We ran PBE+D3(BJ) on GeSc2Se2Te2 in R-3m (at 1 GPa) and found that its volume is 26.3 Å3/atom.
When B2 ZrPd in Pm-3m is calculated with PBEsol, the volume is 18.1 Å3/atom.